1. tetragonal ordered Ag5ZnAs0.5P0.5 [I4/mmm, #139]: GGA-PBEsol cell volume per atom 17.2 A^3/atom
2. orthorhombic Sr2Cu4ZnSi3 [C222, #21]: r²SCAN density of states within about 0.4 eV of the Fermi energy 0.378 states/eV per atom
3. monoclinic LaCu2F6 [C2/m, #12], (0 1 0) facet, t_film = 6.1 Å: HSE VBM depth below vacuum 5.10 eV
4. Co5Te6, (10-11) film, about 11 Å thick, with Se for the outermost Te: GGA-PBEsol E_vac − EF 4.75 eV
5. FeSi2 [Cmce], Cu substituting for Fe (site 2 of 2), 1 in 8: HSE calculated E_LUMO − E_HOMO 0.000 eV
6. monoclinic LiAl2Pt3Pd6 [C2/m, #12]: r2SCAN+SOC density of states within about 0.4 eV of the Fermi energy 0.736 states/eV per atom, mixing enthalpy with respect to P4/mmm LiPtPd2 and P4/mmm AlPtPd2 -1.283 meV per atom
7. PdSeI2 [P-1]: GGA-PBEsol formation enthalpy -0.34 eV per atom
8. Zr3Ni4Si4 [Immm]: SG4 density of states within about 0.4 eV of the Fermi energy 0.416 states/eV per atom